{"compound": "reduced-density amorphous InGaZnO4 (ρ = 4.75 g cm⁻³)", "system": "O atom (bonded to 2 Ga and 1 Zn; 2.93 Å from the defect) at an O vacancy holding one H (charge +1; as H on metal; the missing O was bonded to 1 Ga and 3 Zn; nearest metals Ga at 1.7 Å, Zn at 2.0 Å, Zn at 2.3 Å, Zn at 2.6 Å and Ga at 3.8 Å)", "method": "LAK on r2SCAN geometries", "remark": "such values missed their lab check; a learned potential made the glass", "NQCC C_Q for ¹⁷O [MHz]": 4.27}
{"compound": "beta-Si3N4", "space_group": "P6_3/m", "system": "As substituting for Si (As_Si), net spin moment: 0 μB for charge -1, 1 μB for charge -2", "method": "r2SCAN meta-GGA", "remark": "it has rearranged away from the named sites; one charge is never the lowest (negative U); such values missed their lab check", "reorganization energy in charge state -1, from the optimized geometry of charge state -2 [eV]": 1.65, "S_HR in charge state -1, from the geometry of charge state -2": 33, "effective harmonic phonon energy of the q = -1 potential energy curve in the -1/-2 configuration coordinate diagram [meV]": 46, "reorganization energy in charge state -2, from the optimized geometry of charge state -1 [eV]": 1.34, "S_HR in charge state -2, from the geometry of charge state -1": 41, "effective harmonic phonon energy of the q = -2 potential energy curve in the -1/-2 configuration coordinate diagram [meV]": 29}
{"compound": "La3Ta2N6", "space_group": "I4/mmm", "system": "r2SCAN structure", "method": "r2SCAN meta-GGA", "mean Fermi velocity v_F [×10⁵ m/s]": 6.13}
{"compound": "amorphous In-Ga-Zn-O (In:Ga:Zn = 1:4:1)", "system": "O atom (bonded to 2 Ga and 1 Zn at 1.83 to 1.90 Å), defect-free, melt-quenched sample 1", "method": "LAK on r2SCAN geometries", "remark": "such values missed their lab check; a learned potential made the glass; the sign means little, as η is near 1", "NQCC C_Q for ¹⁷O [MHz]": -4.58}
{"compound": "surface site with coordination number 5 on α-AlF3(01-12)", "system": "reaction AlH3* → Al vacancy + AlH3(g) at a top Al atom (originally bonded to 5 F), in-plane supercell area: 1.92 nm2", "method": "ωB97M-V//r2SCAN+rVV10", "remark": "not checked against measurements", "desorption energy of the etching product [eV]": 3.68}
{"compound": "hydroxylated bixbyite Y2O3(111), with 3.1 bridging OH per nm²", "system": "surface Y atom (bonded to 5 O, and to O of the adsorbate; 1.3 Å below the adsorbate-free surface's top heavy atom; one of 2 alike) beside the adsorbed product of the step O-H* + MoO2Cl2 → O-MoO2Cl* + HCl, coverage 0.52 per nm²", "method": "r2SCAN ΔSCF on r2SCAN+rVV10 geometries", "remark": "its lab check passed, but had no case like this; its calibration, in a metal, may not carry over; the product may have lower forms; less sure for a transition metal in a compound", "Y 3d5/2 BE (vs. E_vac of the adsorbate-free surface, one-point calibration to experiment) [eV]": 160.11}
{"compound": "formation of the RuO2⁺/I⁻ ion pair in electron collisions with free RuO2I molecules", "method": "PBE0-D3(BJ)//ωB97X-D3(BJ)", "remark": "not checked against measurements", "thermochemical threshold E_th(0 K) [eV]": 9.28}
{"compound": "elementary step CH3N* + * → CH3* + N* on Mo(321)", "method": "harmonic transition-state theory on optB88-vdW//rev-vdW-DF2", "remark": "the same calculation in rev-vdW-DF2 missed its lab check on barriers", "log10(k_1/s⁻¹), forward step, T = 200 °C": -2.4, "log10(k_1/s⁻¹), forward step, T = 300 °C": 0.2, "log10(k_1/s⁻¹), forward step, T = 400 °C": 2.1, "common logarithm of the rate constant of the back reaction in s⁻¹ per site, at 300 °C and unit coverages": -6.3}